Simulation summary

| formula | space group | functional | remark | result |
|---|---|---|---|---|
| Mn2Ni2IrGa5 | P4/mmm | r2SCAN | - | largest atomic moment 3.31 μB; magnetisation 0.00 T; size of the spin polarisation at Fermi level 0.0 %; lead of parallel spins over the best other order -2 meV per magnetic atom |
| MnReCl6 | P-31m | r2SCAN+U | - | largest atomic moment 4.44 μB; magnetisation 0.00 T; lead of parallel spins over the best other order -80 meV per magnetic atom |
| Li2CuF4 | C2/m | r2SCAN | - | largest atomic moment 0.76 μB; magnetisation 0.00 T; lead of parallel spins over the best other order -1 meV per magnetic atom |
| SrCaMn2O4 | R-3m | r2SCAN+U | - | largest atomic moment 4.33 μB; magnetisation 0.00 T; lead of parallel spins over the best other order -5 meV per magnetic atom |
| SrEu(CO3)2 | Pm | r2SCAN | the magnetic order is undecided | largest atomic moment 6.76 μB; magnetisation 0.62 T; lead of parallel spins over the best other order 0.0 meV per magnetic atom |
| LaFe2H7 | Pmma | r2SCAN | - | largest atomic moment 2.04 μB; magnetisation 0.05 T; size of the spin polarisation at Fermi level 19 %; lead of parallel spins over the best other order -68 meV per magnetic atom |
| MnFeNiPt2 | Cm | r2SCAN | - | largest atomic moment 3.84 μB; magnetisation 1.44 T; size of the spin polarisation at Fermi level 35 %; lead of parallel spins over the best other order 5 meV per magnetic atom |
| CoThN | Cmcm | r2SCAN | the magnetic order is undecided | largest atomic moment 1.76 μB; magnetisation 0.35 T; size of the spin polarisation at Fermi level 18 %; lead of parallel spins over the best other order 0.8 meV per magnetic atom |
| L12 CrNi3 | Pm-3m | r2SCAN | - | largest atomic moment 2.56 μB; magnetisation 0.59 T; size of the spin polarisation at Fermi level 89 %; lead of parallel spins over the best other order 23.3 meV per magnetic atom |
| Ti2O3 | Fddd | r2SCAN | the magnetic order is undecided | largest atomic moment 0.38 μB; magnetisation 0.15 T; size of the spin polarisation at Fermi level 16 %; lead of parallel spins over the best other order 0.9 meV per magnetic atom |
| Ba2CoMnO4 | P-1 | r2SCAN+U | - | largest atomic moment 3.86 μB; magnetisation 0.00 T; lead of parallel spins over the best other order -94 meV per magnetic atom |
| ThMn2P2 | I4/mmm | r2SCAN | - | largest atomic moment 3.08 μB; magnetisation 0.00 T; size of the spin polarisation at Fermi level 0.0 %; lead of parallel spins over the best other order -78.4 meV per magnetic atom |
| K2MnCl2F4 | I4/mmm | r2SCAN+U | the magnetic order is undecided | largest atomic moment 2.58 μB; magnetisation 0.18 T; lead of parallel spins over the best other order 0.0 meV per magnetic atom |
| MnSnO4 | I41md | r2SCAN | - | largest atomic moment 2.49 μB; magnetisation 0.00 T; lead of parallel spins over the best other order -16 meV per magnetic atom |
| CoMn3O4 | I-42m | r2SCAN+U | - | largest atomic moment 4.00 μB; magnetisation 0.23 T; lead of parallel spins over the best other order -168 meV per magnetic atom |
| Cu(OH)F | P21 | r2SCAN | - | largest atomic moment 0.67 μB; magnetisation 0.00 T; lead of parallel spins over the best other order -40 meV per magnetic atom |